Simulation summary

baddeleyite-type HfO2, pair made of substitutional Zr on the Hf site and substitutional Ti on the Hf site, charge -2, spin 1, about C1 symmetry, nucleus: Hf with 7 O at 2.05 to 2.25 Å, 4.02 Å from the atom with the most spin by PBEsol on HSE06 geometries -> net spin within the atom's Voronoi cell 0.008 electrons
a free-standing (001) film of 6 cation layers cut from antipolar orthorhombic (Pbca) ZrO2, indexed on a 10.1 × 5.3 × 5.1 Å cell, with 2 HF taken up on each face per 53 Å² cell by r2SCAN+rVV10 (remark: not checked against measurements; the bare film is only metastable) -> ΔE_ads per HF vs. the bare slab (exothermic if negative) -2.872 eV